{"compound": "Ba-doped polar orthorhombic HfO₂ (Pca2₁) with Ba on 3.12% of cation sites and charge-compensating vacancies on 1.56% of O sites", "system": "(111) film at +2% biaxial strain, one quasi-random Hf31BaO63 cell, uniform polarization reversal with oxygen crossing the cation planes, through Pbcm", "method": "DFT-LDA", "remark": "not checked against measurements", "ferroelectric switching energy barrier [meV per formula unit]": 167.7, "ΔE between final and initial polarization states, E_final − E_initial, with dopants kept on their original sites [meV per formula unit]": 2.5, "half the switched polarization along c [μC/cm2]": 67.7}
{"compound": "dried amorphous SiO2, with strained, exposed Si and 1.4 free OH per nm²", "system": "reaction SiMe3(NMe2) → SiMe3* + NMe2* (opening one of the surface's Si-O bonds; SiMe3(NMe2) = (dimethylamino)trimethylsilane), 1.45 nm² cell", "method": "r2SCAN+rVV10", "remark": "not checked against measurements; one patch of a glass that a learned potential made; the slab has a lower form", "reaction energy before product desorption, relative to the separated reactants [eV]": -3.64}
{"compound": "solid molybdenum formation via MoCl₄(g) + 2/3 Al(CH₃)₃(g) → Mo(s) + 2/3 AlCl₃(g) + 2 CH₃Cl(g)", "method": "r2SCAN+rVV10//rev-vdW-DF2", "remark": "this method missed its lab check, putting depositions too far uphill", "ΔE_elec of reaction [eV]": -0.82, "ΔG at 200 °C with each gas at 1 bar [eV]": -1.12, "ΔG at 300 °C with each gas at 1 bar [eV]": -1.19, "ΔG at 400 °C with each gas at 1 bar [eV]": -1.25}
{"compound": "amorphous Al2O3 with 7.2 OH per nm²", "system": "reaction [C6H6N]* + Mo(cht)(CO)3 → [C6H6N]Mo(cht)(CO)2* + CO (Mo(cht)(CO)3 = tricarbonyl(cycloheptatriene)molybdenum) at a full inhibitor layer of aniline (bound by aniline + OH* → C6H6N* + H2O; 4.5 per nm²), 1.11 nm² cell, gas at 10 Pa", "method": "transition-state theory on r2SCAN+rVV10", "remark": "not checked against measurements; from a constrained structure, not a true saddle; one patch of a glass that a learned potential made; the slab has a lower form; with estimated vibrations", "activation energy of the reaction from the adsorbed state, from the local Arrhenius slope at 250 °C [eV]": 5.77, "log10(A / s⁻¹) for the reaction from the adsorbed state at 250 °C": 11.8, "log10(k/s⁻¹) from the adsorbed state at 250 °C": -43.8, "log10 of the reaction probability per impingement at T = 250 °C": -57.2}
{"compound": "SrNi2Al9", "space_group": "P6/mmm", "system": "r2SCAN structure", "method": "HSE06 + Boltzmann transport with a constant mean free path", "remark": "not checked against measurements", "transverse ordinary magnetoresistance Δρ/ρ_0 (three-axis mean, B × mean free path = 100 T·nm) [%]": 1.8, "transverse ordinary magnetoresistance Δρ/ρ_0 (three-axis mean, B × mean free path = 1000 T·nm) [%]": 55, "orbital contribution to the longitudinal magnetoresistance at Bλ = 100 T nm, averaged over x, y and z [%]": 0.67, "orbital contribution to the longitudinal magnetoresistance at Bλ = 1000 T nm, averaged over x, y and z [%]": 15}
{"compound": "fluorine-doped silicate glass (SiOF) with 7 at% F (Si₃₆F₈O₆₈ supercell)", "system": "reaction Si-F + HF → Si-F + HF of one molecule with one Si-F bond, at one 1.58 Å bond picked as typical, with the attacked Si bonded to F at 1.58, O at 1.60, O at 1.61 and O at 1.61 Å, and the leaving F to 1 Si, before the molecule comes", "method": "r2SCAN+rVV10", "remark": "the glass is a bond-switching model", "partial charge of the attacked silicon from Bader analysis [e]": 3.28, "AIM charge on the departing fluorine atom [e]": -0.85}
{"compound": "Ru(0001)-(2×2) with 0.25 ML of O in hcp sites", "system": "surface Ru atom (bonded to 9 Ru, and to S of the adsorbate; 1.1 Å below the adsorbate-free surface's top heavy atom) beside intact adsorbed BuSH, coverage 0.99 per nm²", "method": "PBEsol ΔSCF on r2SCAN+rVV10 geometries", "remark": "its lab check passed, but had no case like this", "Ru 3d5/2 core-level binding energy (CLBE, Fermi-level reference, aligned to one measured peak) [eV]": 279.69, "XPS chemical shift of Ru 3d5/2 from the substrate component [eV]": -0.30}
{"compound": "amorphous hydrogenated silicon carbonitride (a-SiCN:H) containing 21 at.% hydrogen (Si₄₆N₃₂C₂₆H₂₈ model)", "system": "reaction Si-H + H2O → Si-OH + H2 of one molecule with one Si-H bond, at one 1.49 Å bond picked as typical, with the attacked Si bonded to 1 H, 1 N and 2 C, and the leaving H to 1 Si, before the molecule comes", "method": "r2SCAN+rVV10", "remark": "the glass is a bond-switching model", "partial charge of the attacked silicon from Bader analysis [e]": 2.78, "AIM charge on the departing hydrogen atom [e]": -0.68}